LaSeCl (space group Pnma) by HSE -> E<sub>form</sub> -2.44 eV per atom
Ni<sub>2</sub>AgGa (space group I4/mmm) by r²SCAN -> E<sub>form</sub> -0.05 eV per atom
CdZn2O3 (space group Cmc21) by TM (remark: doubtful: it includes the strain energy of another functional's geometry) -> E<sub>form</sub> -1.27 eV per atom
Hf2N2AtBr (space group C2/c) by r²SCAN+D3(BJ) -> E<sub>form</sub> -1.85 eV per atom
V5Pt (space group C2/m) by GGA-PBEsol -> E<sub>form</sub> -0.30 eV per atom
Al2ScZn (space group F-43m) by vdW-DF3-opt2 -> E<sub>form</sub> -0.17 eV per atom
Cd<sub>3</sub>HgS<sub>3</sub>Te (space group R3m) by GGA-PBEsol -> E<sub>form</sub> -0.45 eV per atom
TiNbCN (space group P4/mmm) by RPA@r²SCAN -> E<sub>form</sub> -1.16 eV per atom
YAu (space group P63/mmc) by r²SCAN -> E<sub>form</sub> -0.82 eV per atom
MgTlO<sub>6</sub>I (space group P312) by r²SCAN -> E<sub>form</sub> -1.09 eV per atom
LaSc<sub>2</sub>Al<sub>3</sub> (space group P4/mmm) by r²SCAN -> E<sub>form</sub> -0.44 eV per atom
NaLiMgCl<sub>4</sub> (space group P2/m) by SevenNet-l3i5 (machine-learned potential) -> E<sub>form</sub> -1.88 eV per atom